formula & system & method & remark & result \\
\hline
single-silanol-terminated (101) surface of α-cristobalite SiO2 with a hydroxyl density of 4.9 nm⁻² & etch step (*O)SiF3 + H2(g) → *OH + SiHF3(g) (H2 breaking the last Si-O back bond; once the site has reacted with 2 HF), 1.63 nm² supercell & HSE06-D3(BJ)//r2SCAN+rVV10 & - & theoretical energy gap Eg of the thin slab with its surface states prior to the reaction 7.73 eV; vacuum-referenced highest occupied eigenvalue of the slab prior to the step -9.20 eV; lowest unoccupied orbital energy of the initial slab on the absolute vacuum scale -1.47 eV; theoretical transition-state bandgap of the thin slab with surface states 7.71 eV; theoretical post-step slab gap (thin slab, incl. surface states, free of gaseous products) 7.81 eV; highest occupied orbital energy ε_HOMO of the slab relative to E_vac (post-step, any volatile product removed) -9.28 eV \\
otherwise Cl-passivated Si(001)-(2 × 1) surface & reaction AlCl3(g) → AlCl2* + Cl* (dissociative adsorption) at the two atoms of one dimer (bare Si and bare Si), 2.36 nm² surface cell & HSE06-D3(BJ)//r2SCAN+rVV10 & its k-points omit Γ, so the gap may be too wide & theoretical initial band gap Eg of the thin slab with its surface states 1.56 eV; position of the slab's highest filled level on the vacuum scale prior to the reaction step -6.31 eV; position of the initial slab's lowest empty electronic state relative to E_vac -4.75 eV; theoretical transition-state bandgap of the thin slab with surface states included 2.29 eV; theoretical band gap Eg of the thin slab with its surface states in the product-adsorbed configuration 2.29 eV \\